DFT results

Task: estimate the one-shot HSE06 on r²SCAN+rVV10 orbitals and geometries result for a slab model of the monoclinic ZrO2 (111) surface (P21/c, free-standing, 3 cation layers) (H2O uptake: 4 per 49 Å² per face) (remark: the same calculation in r2SCAN+rVV10 missed its lab check).
Answer: surface energy per unit area (mean of both faces, relative to the crystal and free H2O at 0 K) -0.08 J/m2 and binding energy per adsorbed H2O relative to the pristine film (negative for favorable binding) -1.006 eV